SevenNet-l3i5 (machine-learned potential) gives ordered Ga<sub>0.125</sub>Al<sub>0.875</sub>As (Pmm2, orthorhombic) an average volume per atom of 23.6 Å3/atom.
rev-vdW-DF2 gives a neutral vacancy on the Au sublattice (10-fold site) in CaScAu<sub>4</sub>Al<sub>2</sub> (R-3m, rhombohedral) (32-atom cell, μ<sub>i</sub> = μ<sub>i</sub>(pure element)) (remark: doubtful: it includes the strain energy of another functional's geometry) an energy of formation of 0.95 eV.